Computed values

low-density a-InGaZnO4 model with ρ = 5.53 g·cm⁻³, O atom (neighbours In at 2.08 Å (which has 5 O), In at 2.12 Å (5 O), In at 2.33 Å (6 O), In at 2.34 Å (6 O)), quenched, defect-free, sample ID 1, 1 eV broadening applied, energy calibrant: measured ZnO peak by LAK with a full core hole on r²SCAN geometries (remark: such values missed their lab check; a learned potential made the glass) => O K-edge absorption threshold (taken at a cross-section of 0.25 Mb) 531.36 eV, O K-edge absorption centroid position in the 528–548 eV window 538.41 eV, 1st peak energy in O K-XANES (of 2 peaks) 532.9 eV, photon energy of O K-edge absorption peak 2 of 2 538.0 eV
clean Co(0001) surface, reaction MoCl5 → MoCl4* + Cl* at a full inhibitor layer of 3-hexyne (bound by hexyne → C6H9* + ½ H2; 3.4 per nm²), 1.47 nm² periodic slab model by rev-vdW-DF2//r²SCAN+rVV10 (remark: not checked against measurements; a product has no bond to the surface, and might desorb) => E(adsorbed products) − E(separated reactants) -1.41 eV
clean C54-TiSi2(001), O atom (bonded to C, and to Si and Ti of the surface) of intact adsorbed acetic acid, 0.64 nm⁻² coverage by r²SCAN on r²SCAN+rVV10 geometries (remark: the thin slab distorts; the surface is metastable, as it has a lower form) => Bader charge on O in the ground state -1.36 e, O Bader charge (core-hole state, incl. hole charge) -0.83 e, adsorbate Bader electron gain in the core-hole state (overstates charge transfer) 0.43
amorphous-like RuO2 layer on Ru(0001) with 3.8 surface OH per nm² (modelling Ru's native oxide), reaction O-H* + MoF6 → O-MoF5* + HF, 1.57 nm² periodic slab model by RPBE//r²SCAN+rVV10 (remark: not checked against measurements; a structure isn't fully relaxed; its electronic state is in doubt; one patch of a glass that a learned potential made; the reference surface relaxed to a lower form) => E(adsorbed products) − E(separated reactants) 0.30 eV, reaction energy to the fully separated products, referenced to the separated reactants 0.59 eV
bare TiN(100) slab, tricarbonyl(trimethylenemethane)ruthenium adsorbed on a full inhibitor layer of butyltrihydroxysilane (bound by Si(nBu)(OH)3 → SiC4H11O3* + ½ H2; 5.6 per nm²), at a gas pressure of 10 Pa, in a 1.78 nm² simulation cell by transition-state theory on r²SCAN+rVV10 (remark: not checked against measurements; its electronic state is in doubt; with estimated vibrations) => log10(equilibrium coverage) of the molecularly adsorbed species at 250 °C, as a fraction of sites and with reactions neglected -11.0
gas-phase addition pathway from WO2Cl2 + Si2H6 to WO(SiH3O)(SiH3)Cl2 by transition-state theory with Eckart tunneling on r²SCAN-D4//ωB97X-D3(BJ) (remark: not checked against measurements; may be far slower at low pressure) => log₁₀ of the second-order rate constant (cm³ molecule⁻¹ s⁻¹) in the infinite-pressure limit at 100 °C -31.2, log₁₀ of the second-order rate constant (cm³ molecule⁻¹ s⁻¹) in the infinite-pressure limit at 200 °C -27.8, log₁₀ of the second-order rate constant (cm³ molecule⁻¹ s⁻¹) in the infinite-pressure limit at 300 °C -25.5, log₁₀ of the second-order rate constant (cm³ molecule⁻¹ s⁻¹) in the infinite-pressure limit at 400 °C -23.9
the gas-phase ligand exchange Si(CH3)3(N(CH3)2) + Zn(C2H5)2 → Si(CH2CH3)(CH3)3 + Zn(N(CH3)2)(C2H5) by ωB97X-D3(BJ) => ΔS_rxn at 298 K and 1 bar 6.1 J/(mol K), zero-point energy correction to the reaction enthalpy 0.1 kJ/mol
CoSi2 in Fm-3m, No. 225, fluorite structure, (001)[110] shear, other stress components relaxed by r²SCAN (remark: the structure may change to another form before the highest stress; past the first instability in r2SCAN) => strain energy at 31.5% shear strain 320.2 meV per atom, strain energy at 35% shear strain 396.0 meV per atom, strain energy at 38.5% shear strain 476.0 meV per atom, strain energy at 40.2% shear strain 515.3 meV per atom, strain energy at 42% shear strain 610.9 meV per atom
bare Cu(111), reaction C4H10N* → C4H9N + H* at a full inhibitor layer of butylamine (bound by BuNH2 → C4H10N* + ½ H2; 6.1 per nm²), 1.48 nm² cell by transition-state theory on optB88-vdW//r²SCAN+rVV10 (remark: r2SCAN+rVV10 missed its lab check on layers' densities and losses) => Arrhenius activation energy of the forward reaction at 250 °C 1.03 eV, log10 of the first-order rate constant of the forward reaction in s⁻¹ at 250 °C 3.5, lg(k_rev/s⁻¹), T = 250 °C 7.8, Arrhenius desorption energy E_des of the gaseous product, T = 250 °C 0.88 eV, lg(k_des/s⁻¹) for gaseous product desorption, T = 250 °C 9.7
amorphous SiO2 with 4.1 OH per nm², surface O atom (bonded to Si, and to Zr of the adsorbate; accepting an H bond from O; 0.2 Å below the adsorbate-free surface's top heavy atom) beside reacted ZrCp(NMe2)3 (turned into C11H24N3Zr (with H from the slab, on O)), coverage 0.69 per nm² by HSE06 ΔSCF on r²SCAN+rVV10 geometries (remark: its lab check passed, but had no case like this; one small patch, and a learned potential made the glass; the surface is metastable, as it has a lower form; other products may be lower) => O 1s core ionization energy (relative to the vacuum level of the surface with no adsorbate, calibrated using one experimental peak) 536.16 eV, O 1s CLS relative to the substrate component -2.01 eV
clean Ru(0001) surface, band of the Mo-Cl stretch of Cl bonded to Mo and Ru (one mode per cell) at the reacting site after the step MoOCl4 → MoOCl3* + Cl*, slab model with a cell area of 1.0 nm² by GGA-PBEsol (remark: such values missed their lab check in r2SCAN+rVV10; the product may have lower forms) => wave number (harmonic) 328 cm-1
isolated neutral K–Ga diatomic system, spin treatment: unrestricted, state: lowest found by scalar-relativistic r²SCAN => number of spin-up minus spin-down electrons with the atoms 1.1 Å apart 2, number of spin-up minus spin-down electrons with the atoms 1.2 Å apart 2, number of spin-up minus spin-down electrons with the atoms 1.3 Å apart 2, number of spin-up minus spin-down electrons with the atoms 1.4 Å apart 2, number of spin-up minus spin-down electrons with the atoms 1.5 Å apart 2, number of spin-up minus spin-down electrons with the atoms 1.6 Å apart 2
one Pd atom on free-standing monolayer 1H-MoS2 with two neighbouring S vacancies in the upper face, where it lands from above, in a periodic sheet of 79 atoms by r²SCAN+rVV10 => HOMO energy referenced to vacuum at the atom-bearing face -5.89 eV, LUMO energy relative to the vacuum level on the atom's side -4.76 eV
zincblende GeSi, Er atom occupying a Ge lattice site by r²SCAN with HSE06 band edges (remark: not converged with the cell's size; a charge may not be stable; such peaks were too low in GaN; this method missed its lab check on levels) => peak emission energy E_em for electron capture at charge 0 (if radiative) 0.56 eV
H-terminated Si(100)-(2×1), one H per surface dimer atom, reaction Si-H* + SiCl4 → Si-Cl* + SiHCl3, at a gas pressure of 10 Pa, in a 1.18 nm² simulation cell by transition-state theory on optB88-vdW//r²SCAN+rVV10 (remark: r2SCAN+rVV10 missed its lab check on sticking probabilities) => log10 of the net rate per site in s⁻¹ at 150 °C, ignoring competing reactions -14.0, log10 of the net rate per site in s⁻¹ at 250 °C, ignoring competing reactions -11.3, log10 of the net rate per site in s⁻¹ at 350 °C, ignoring competing reactions -9.4, log10 of the net rate per site in s⁻¹ at 450 °C, ignoring competing reactions -8.0
Cl on O's site in a stack of amorphous HfO2 between W(110) electrodes with 6.2 more O per nm², 1.6 Å from the electrode's outer plane at interface 1, at a site bonded to 1 Hf + 2 W, 8.8×10¹³ per cm² by GGA-PBEsol (remark: one site in one model; includes a wider rearrangement of the stack; only its sign was checked against measurements) => electron injection barrier shift (positive = EWF increase) -0.10 eV